1. SrNi2Si (R-3m): hybrid DFT (HSE06) (remark: without LO-TO splitting) ω_max(Γ) 354 cm-1
2. GaAsO4 (gallium arsenate) (Cmmm, #65): DFT (r2SCAN) harmonic average of the effective mass of holes over crystal directions 1.339 m₀
3. Ca2MgSe3 (P-3m1, #164): DFT (PBEsol) (remark: without LO-TO splitting) ω_max(Γ) 287 cm-1
4. La3AlO (Pm-3m, #221), +1.12% shear strain between [110] and [001]: DFT (PBEsol) density of states within about 0.2 eV of the Fermi energy 0.627 states/eV per atom, strain energy per atom 0.299 meV/atom, shear stress 0.373 GPa
5. IrPdGeSi (Pmn2_1, #31): optB86b-vdW formation energy -0.52 eV atom⁻¹
6. BaSrPdGa (R3m, #160), at 2 GPa: PET-OMAD-S (machine-learned potential) (remark: without LO-TO splitting) ω_max(Γ) 198 cm-1
7. MgCrTeO6 (P312): DFT (r2SCAN) volume 10.8 Å3/atom
8. ordered In0.5Al0.5Sb (Pmn2_1, #31): hybrid DFT (HSE06) theoretical minimum vertical band gap 1.093 eV
9. TiTaCr4 (F-43m), +1% biaxial strain in the (110) plane: hybrid DFT (HSE06) density of states within about 0.2 eV of the Fermi energy 0.401 states/eV per atom, strain energy per atom 2.781 meV/atom, mean in-plane stress (negative in compression) 3.470 GPa
10. monoclinic indium niobate, +4.5% shear strain between [100] and [010]: CAM-B3LYP theoretical minimum vertical band gap 8.248 eV, strain energy per atom 4.534 meV/atom, shear stress 2.707 GPa
11. SrKTlO2 (C2/m, #12): HLE16 harmonic average of the effective mass of holes over crystal directions 3.438 m₀
12. LaRh2B2O (I4/mmm, #139), +4.5% shear strain between [110] and [001]: DFT (PBEsol) density of states within about 0.2 eV of the Fermi energy 0.355 states/eV per atom, strain energy per atom 7.336 meV/atom, shear stress 4.182 GPa
13. PtAu3 (P4/mmm, #123): DFT (r2SCAN) density of states within about 0.2 eV of the Fermi energy 0.376 states/eV per atom, Fermi-surface average of vF 8.922 10⁵ m/s
14. CoAlGe (P4/nmm): DFT (PBEsol) volume 13.8 Å3/atom
15. cubic perovskite BaNbO3: LDA (VWN) density of states within about 0.2 eV of the Fermi energy 0.243 states/eV per atom
16. ordered In0.375Ga0.625As (R3m, #160), on the lattice of In3Ga5P8: hybrid DFT (HSE06) theoretical minimum vertical band gap 1.216 eV